harmonic transition-state theory on RPBE//rev-vdW-DF2 gives the reaction SiHC(CH3)(NCH3)2* → Me-amd* + SiH* on Ir(111) (Me-amd: N,N'-dimethylacetamidinate) (remark: no saddle, as the path falls straight to the products; a reactant or product has no intact minimum) a log₁₀(k_−1/s⁻¹), reverse step, per site with θ = 1 for each reacting adsorbate, T = 300 °C of -7.0.

harmonic transition-state theory on r2SCAN+rVV10//rev-vdW-DF2 predicts that the dissociation of adsorbed MoCl₃ into adsorbed MoCl₂ and Cl on Mo(321) (remark: the same calculation in rev-vdW-DF2 missed its lab check on barriers; no saddle, as the path falls straight to the products; a reactant or product has no intact minimum; further bonds break past the saddle) has a log₁₀(k_−1/s⁻¹), reverse step, per site with θ = 1 for each reacting adsorbate, T = 300 °C of 4.1.

harmonic transition-state theory on rev-vdW-DF2 gives the reaction Mo(NH)* → Mo* + NH* on Mo/N-terminated β-Mo2N(001) (remark: this method missed its lab check on barriers; the saddle has no imaginary mode on a rigid slab; the barrier may be too low, as DFT didn't follow the whole path) a log₁₀(k_−1/s⁻¹), reverse step, per site with θ = 1 for each reacting adsorbate, T = 300 °C of 5.0.

harmonic transition-state theory on rev-vdW-DF2 predicts that Si₂H₆(ads) → SiH₃SiH₂(ads) + H(ads) on C54 TiSi₂(111) (Si termination, CH₃CH(CH₃)O precoverage 4.4 nm⁻²) (simulation cell of 1.36 nm² in the surface plane) (remark: this method missed its lab check on clean surfaces' barriers; the surface itself rearranges; the layer rearranges into a higher form than its reference, and a lower one may exist; an adsorbed state may be short-lived; the layer has a lower arrangement that the search missed; counts from the reactant's rearranged layer; the top may be too high, as its layer is in a higher form than the reactant's; the search may have missed a lower arrangement of the layer; the barrier may be far too high, as the top wasn't joined to the reactant; no saddle, as the path falls straight to the products; further bonds break past the saddle) has a log₁₀(k_−1/s⁻¹), reverse step, per site with θ = 1 for each reacting adsorbate, T = 300 °C of 7.1.

harmonic transition-state theory on optB88-vdW//rev-vdW-DF2 gives the dissociation step COOH(a) → CO(a) + OH(a) on the Si-terminated (101̄1) slab of hexagonal MoSi₂ (remark: the same calculation in rev-vdW-DF2 missed its lab check on barriers) a log₁₀(k_−1/s⁻¹), reverse step, per site with θ = 1 for each reacting adsorbate, T = 300 °C of -4.8.

harmonic transition-state theory on r2SCAN+rVV10//rev-vdW-DF2 predicts that the reaction WOCl4* → WOCl3* + Cl* on Si-terminated tetragonal WSi2(112) (remark: the same calculation in rev-vdW-DF2 missed its lab check on barriers; the surface itself rearranges; the barrier may be too low, as DFT didn't follow the whole path; the saddle is mainly another motion than the bond's breaking) has a log₁₀(k_−1/s⁻¹), reverse step, per site with θ = 1 for each reacting adsorbate, T = 300 °C of -1.7.

harmonic transition-state theory on r2SCAN+rVV10//rev-vdW-DF2 gives the splitting of Nb(CH₃)₃Cl₂* into Nb(CH₃)₂Cl₂* and CH₃* on the NbSi₂(101̄2) surface with silicon as the outermost layer (remark: the same calculation in rev-vdW-DF2 missed its lab check on barriers; the surface itself rearranges) a log₁₀(k_−1/s⁻¹), reverse step, per site with θ = 1 for each reacting adsorbate, T = 300 °C of -4.2.

harmonic transition-state theory on r2SCAN+rVV10//rev-vdW-DF2 gives the reaction N2* → 2 N* on Al-terminated θ-CuAl2(001) (remark: the same calculation in rev-vdW-DF2 missed its lab check on barriers) a log₁₀(k_−1/s⁻¹), reverse step, per site with θ = 1 for each reacting adsorbate, T = 300 °C of -17.2 and a log10 of the reactive sticking coefficient at 300 °C of -6.0.

harmonic transition-state theory on optB88-vdW//rev-vdW-DF2 predicts that the splitting of SiH₃SiH₂SiH₂* into SiH₃SiH₂* and SiH₂* on the CoSi₂(111) surface with silicon as the outermost layer (remark: the same calculation in rev-vdW-DF2 missed its lab check on barriers; a bond is so stretched that an adsorbate may be little more than its pieces) has a log₁₀(k_−1/s⁻¹), reverse step, per site with θ = 1 for each reacting adsorbate, T = 300 °C of 3.9.

harmonic transition-state theory on r2SCAN+rVV10//rev-vdW-DF2 predicts that the reaction Ru(PhEt)(chd)* → Ru(chd)* + PhEt* on Ru(10-15) (PhEt: ethylbenzene, chd: 1,3-cyclohexadiene) (remark: the same calculation in rev-vdW-DF2 missed its lab check on barriers; the barrier may be too low, as DFT didn't follow the whole path) has a log₁₀(k_−1/s⁻¹), reverse step, per site with θ = 1 for each reacting adsorbate, T = 300 °C of 4.6 and a log10 of the reactive sticking coefficient at 300 °C of 0.0.

harmonic transition-state theory on r2SCAN+rVV10//rev-vdW-DF2 gives the reaction Al(N(CH3)2)* + H* → Al* + HN(CH3)2* on Al-terminated Al3Ti(110) (remark: the same calculation in rev-vdW-DF2 missed its lab check on barriers; the saddle is only one stage's, and another may be higher; DFT didn't follow the whole path) a log₁₀(k_−1/s⁻¹), reverse step, per site with θ = 1 for each reacting adsorbate, T = 300 °C of 3.3.

harmonic transition-state theory on RPBE//rev-vdW-DF2 gives the decomposition of adsorbed AlBr to Al and Br adatoms over aluminum-terminated Al₃Ta(110) (remark: the saddle is mainly another motion than the bond's breaking) a log₁₀(k_−1/s⁻¹), reverse step, per site with θ = 1 for each reacting adsorbate, T = 300 °C of 9.0 and a log10 of the reactive sticking coefficient at 300 °C of 0.0.

harmonic transition-state theory on optB88-vdW//rev-vdW-DF2 gives SiH₃OC(CH₃)(CHC(CH₃)(O))(a) → acac(a) + SiH₃(a) on NiSi (111) with Ni/Si termination (acac: acetylacetonate) (remark: the same calculation in rev-vdW-DF2 missed its lab check on barriers) a log₁₀(k_−1/s⁻¹), reverse step, per site with θ = 1 for each reacting adsorbate, T = 300 °C of 1.8 and a log10 of the reactive sticking coefficient at 300 °C of 0.0.

harmonic transition-state theory on rev-vdW-DF2 gives the SiClI₂* → SiI₂* + Cl* step on the Si-terminated PtSi(011) slab (axes b < a < c) (remark: this method missed its lab check on barriers; an earlier saddle may be higher; further bonds break past the saddle) a log₁₀(k_−1/s⁻¹), reverse step, per site with θ = 1 for each reacting adsorbate, T = 300 °C of 11.1.

harmonic transition-state theory on optB88-vdW//rev-vdW-DF2 predicts that the surface reaction Al(iPr-amd)I2(ads) → AlI₂(ads) + iPr-amd(ads) on CoAl(110) (Al/Co termination) (iPr-amd: N,N'-diisopropylacetamidinate) (remark: the same calculation in rev-vdW-DF2 missed its lab check on barriers; a bond is so stretched that an adsorbate may be little more than its pieces; only an estimate, as no saddle converged; further bonds break past the saddle) has a log₁₀(k_−1/s⁻¹), reverse step, per site with θ = 1 for each reacting adsorbate, T = 300 °C of -9.3.

harmonic transition-state theory on RPBE//rev-vdW-DF2 predicts that the RhCl dissociation step (RhCl(a) → Rh(a) + Cl(a)) on Rh(211) with an existing oxygen adlayer of 7.5 atoms/nm² (simulation cell of 1.07 nm² in the surface plane) (remark: the barrier may be far too high, as the path may not begin at the reactant's lowest pose; the surface itself rearranges; the layer rearranges into a higher form than its reference, and a lower one may exist) has a log₁₀(k_−1/s⁻¹), reverse step, per site with θ = 1 for each reacting adsorbate, T = 300 °C of 9.0.

harmonic transition-state theory on r2SCAN+rVV10//rev-vdW-DF2 predicts that the reaction AlH2* + CuCl* → AlH2Cl* + Cu* on Cu(111) (remark: the same calculation in rev-vdW-DF2 missed its lab check on barriers; the saddle is only one stage's, and another may be higher; DFT didn't follow the whole path) has a log₁₀(k_−1/s⁻¹), reverse step, per site with θ = 1 for each reacting adsorbate, T = 300 °C of 10.3.